InScN₂ (space group R-3m, no. 166), under biaxial strain of -3.6% in the (0001) plane by DFT (LDA) => atomic volume 11 A^3/atom
SnHfZn₂O₆ (space group R3, no. 146), 16 GPa by DFT-PBEsol (remark: without LO-TO splitting) => highest phonon wavenumber at q = 0 (without LO–TO splitting) 785 cm⁻¹
VTaO₅ (space group P2/m, no. 10) by GLLB-SC (remark: doubtful) => effective mass of electrons 1.94 m_0
Ni₆PtFe (space group P4/mmm, no. 123) by DFT-PBEsol => lattice parameter a 3.550 angstrom, length of lattice vector c 7.066 angstrom, mass density 11.25 g/cm^3, average nearest-neighbor distance ⟨d_NN⟩ 2.465 angstrom, smallest first-neighbour distance of platinum 2.510 angstrom, longest Pt bond length in the first coordination shell 2.559 angstrom
Nb₂VZr₂N₅ (space group R3m, no. 160) by PET-OMAD-S (machine-learned potential) => E_form -1.5 eV/atom
SnK₄S₄ (space group P-43m, no. 215), under biaxial strain of -0.75% in the (001) plane by PBEsol+D3(BJ) => elastic strain energy 0.654 meV/atom, ⟨σ_∥⟩ (tension positive) -0.397 GPa
LaTe₃, 2D slab, at the lattice parameters of ThTe₃ by PET-OMat-S (machine-learned potential) => lowest zone-center optical phonon frequency (negative if imaginary) 16.12 cm⁻¹
LaB₆ (space group Pm-3m, no. 221), at the lattice parameters of CaB₆ by MACE-MPA-0 (machine-learned potential) => Hill shear modulus 107.0 GPa, VRH Young's modulus 275.2 GPa, elastic stiffness coefficient c11 437.6 GPa, elastic stiffness coefficient c12 101.7 GPa, elastic stiffness coefficient c44 78.54 GPa, Poisson's ratio from the Hill-averaged bulk and shear moduli 0.285 [experimental value: unstrained LaB6 (Pm-3m): Young's modulus = 400 GPa, C11 = 453.3 GPa (single crystal, 300 K, sound velocity), C12 = 18.2 GPa (single crystal, 300 K, sound velocity), C44 = 84 GPa (single crystal, 200 K, ultrasonic), Poisson's ratio = 0.2]
SnSiSe₄ (space group P2, no. 3) by PBE0 => theoretical minimum direct band gap 2.581 eV
VWS2Se2 (space group P-6m2) by vdW-DF => density of states within about 0.2 eV of the Fermi energy 0.364 states/eV per atom, spin polarization near the Fermi level -47.30 %, maximum spin magnetic moment on a single atom 0.691 μB
ZnPbTe₂, 2D slab by DFT-PBE => lattice parameter a 4.389 angstrom, average nearest-neighbor distance ⟨d_NN⟩ 2.811 angstrom, thickness d from the bottommost to the topmost atom 5.261 angstrom, smallest first-neighbour distance of tellurium 2.606 angstrom, longest Te bond length in the first coordination shell 3.020 angstrom
Sc₂LaS₄Br (space group P4/mmm, no. 123), +4.5% shear, axes [001] and [100] by DFT-PBE => effective mass of electrons 0.73 m_0